Crystal	Symmetry	System	Theory	Atomic volume [Å^3/atom]
CuAl0.5Ga0.5S2	I-42d, #122	random substitutional alloy	r²SCAN	18.5